Calculated properties

With r2SCAN, we obtain for BiSbO₃ (P4₁) an electronic part of the relative permittivity at the r²SCAN level of 5.90.

Calculations on In₂GaAlSe₄ (P3m1) with r2SCAN yield an electronic part of the relative permittivity at the r²SCAN level of 6.37.

Calculations on silicon carbide (SiC) (Pbca) with r2SCAN yield an electronic part of the relative permittivity at the r²SCAN level of 6.55. In the lab, SiC (phase not stated) shows an electronic permittivity of 6.7 (table mostly at 300 K).

With r2SCAN, we obtain for Al₂PN (I4̄2d) an electronic part of the relative permittivity at the r²SCAN level of 6.72.

With r2SCAN, we obtain for KTe2O6 (R-3m) an electronic part of the relative permittivity at the r²SCAN level of 5.28.

With r2SCAN, we obtain for K₂TeSe₂ (Cmc2₁) an electronic part of the relative permittivity at the r²SCAN level of 7.65.

Calculations on MgHgZn2Se4 (I-42m) with r2SCAN yield an electronic part of the relative permittivity at the r²SCAN level of 6.50.

Calculations on Li₅MgZnAs₃ (P3m1) with r2SCAN yield an electronic part of the relative permittivity at the r²SCAN level of 8.57.

With r2SCAN, we obtain for Sr₃PbS₄ (Pm3̄m) an electronic part of the relative permittivity at the r²SCAN level of 6.43.

Calculations on BeHfN₂ (P3m1) with r2SCAN yield an electronic part of the relative permittivity at the r²SCAN level of 6.92.

Calculations on BaZrCl₆ (R3̄) with r2SCAN yield an electronic part of the relative permittivity at the r²SCAN level of 3.14.

With r2SCAN, we obtain for 2H-NaTaS₂ an electronic part of the relative permittivity at the r²SCAN level of 10.10.

Calculations on double perovskite Ba₂YSbO₆ with r2SCAN yield an electronic part of the relative permittivity at the r²SCAN level of 3.95.

Calculations on NaBi₃S₅ (P1̄) with r2SCAN yield an electronic part of the relative permittivity at the r²SCAN level of 9.88.

With r2SCAN, we obtain for CuAlS2 (P-4m2) an electronic part of the relative permittivity at the r²SCAN level of 5.93.

With r2SCAN, we obtain for Zn2HfTiN4 (Pc) an electronic part of the relative permittivity at the r²SCAN level of 7.42.

With r2SCAN, we obtain for BeSnP2 (I-42d) an electronic part of the relative permittivity at the r²SCAN level of 9.81.

With r2SCAN, we obtain for MgAl₃GeN₅ (C222₁) an electronic part of the relative permittivity at the r²SCAN level of 4.45.

With r2SCAN, we obtain for C₂H₄B₇N₇ (Pm) an electronic part of the relative permittivity at the r²SCAN level of 3.59.

With r2SCAN, we obtain for Zn₅Te₄Se (P3m1) an electronic part of the relative permittivity at the r²SCAN level of 7.45.

Calculations on CsRbGa₂TaO₅(AsO₄) (Pm) with r2SCAN yield an electronic part of the relative permittivity at the r²SCAN level of 3.15.

With r2SCAN, we obtain for chalcopyrite CdSnP2 (I-42d) an electronic part of the relative permittivity at the r²SCAN level of 10.70. Experimentally, it has an electronic permittivity of 10 (chalcopyrite, 300 K, unpolarized, infrared).

With r2SCAN, we obtain for Ca₆Mg(CO₃)₇ (R3̄) an electronic part of the relative permittivity at the r²SCAN level of 2.65.

With r2SCAN, we obtain for Mg₃BeS₄ (R3m) an electronic part of the relative permittivity at the r²SCAN level of 4.97.

With r2SCAN, we obtain for pyrargyrite (silver thioantimonite) an electronic part of the relative permittivity at the r²SCAN level of 8.50.

With r2SCAN, we obtain for KNaCuAsO₄ (I4̄) an electronic part of the relative permittivity at the r²SCAN level of 3.36.

With r2SCAN, we obtain for Ba(IO3)2 (Cc) an electronic part of the relative permittivity at the r²SCAN level of 3.27.

With r2SCAN, we obtain for 1T-GeS2 (P-3m1) an electronic part of the relative permittivity at the r²SCAN level of 8.28.

With r2SCAN, we obtain for LaAcO₂Te (P3m1) an electronic part of the relative permittivity at the r²SCAN level of 5.59.

With r2SCAN, we obtain for Ga4GeO4 (I-4) an electronic part of the relative permittivity at the r²SCAN level of 5.57.

With r2SCAN, we obtain for Rb₂AgGaAs₂ (Ibam) an electronic part of the relative permittivity at the r²SCAN level of 8.56.

With r2SCAN, we obtain for Ba₃Hf₂O₇ (I4/mmm) an electronic part of the relative permittivity at the r²SCAN level of 4.16.